[DFT (r2SCAN)] Gd(BF₄)₃ (space group P6₃/m): minimum B–F interatomic distance = 1.33 angstrom, minimum Gd–F interatomic distance = 2.34 angstrom
[DFT (r2SCAN)] CaAg₂Ga (space group R3̄m): minimum Ag–Ga interatomic distance = 2.70 angstrom, minimum Ca–Ag interatomic distance = 3.02 angstrom
[DFT (r2SCAN)] BaSi₂ (space group P4₃32): NN Si–Si separation = 2.45 angstrom, minimum Ba–Si interatomic distance = 3.40 angstrom
[DFT (r2SCAN)] Y₂PtCu (space group P2₁/m): minimum Pt–Cu interatomic distance = 2.74 angstrom, minimum Y–Cu interatomic distance = 2.91 angstrom
[r2SCAN+rVV10] Na₂Y₃AgSe₆ (space group C2/m): minimum Y–Se interatomic distance = 2.86 angstrom, minimum Ag–Se interatomic distance = 2.95 angstrom, minimum Na–Se interatomic distance = 2.96 angstrom
[DFT (r2SCAN)] Ni₁₂AlSi₃ (space group P4/mmm): minimum Ni–Si interatomic distance = 2.42 angstrom, NN Ni–Ni separation = 2.44 angstrom, minimum Ni–Al interatomic distance = 2.46 angstrom
[DFT (r2SCAN)] Zr₂V₄Sn₃C₃ (space group C2/c): minimum V–C interatomic distance = 2.07 angstrom, minimum Zr–C interatomic distance = 2.26 angstrom, minimum V–Sn interatomic distance = 2.95 angstrom
[DFT (r2SCAN)] Nb2WMo (space group F-43m): minimum Nb–Mo interatomic distance = 2.79 angstrom, NN Nb–Nb separation = 2.79 angstrom, minimum Nb–W interatomic distance = 2.79 angstrom
[r2SCAN+U] LuPu₂O₆ (space group Immm): minimum Pu–O interatomic distance = 2.26 angstrom, minimum Lu–O interatomic distance = 2.31 angstrom
[DFT (r2SCAN)] FeNi₂Rh₃ (space group Cmmm): minimum Fe–Rh interatomic distance = 2.56 angstrom, minimum Ni–Rh interatomic distance = 2.58 angstrom, minimum Fe–Ni interatomic distance = 2.60 angstrom
[r2SCAN+U] SrNiPdO₄ (space group Imma): minimum Pd–O interatomic distance = 2.03 angstrom, minimum Ni–O interatomic distance = 2.09 angstrom, minimum Sr–O interatomic distance = 2.28 angstrom
[r2SCAN+rVV10] CsCuCl₆ (space group P1̄): NN Cl–Cl separation = 2.07 angstrom, minimum Cu–Cl interatomic distance = 2.16 angstrom, minimum Cs–Cl interatomic distance = 3.44 angstrom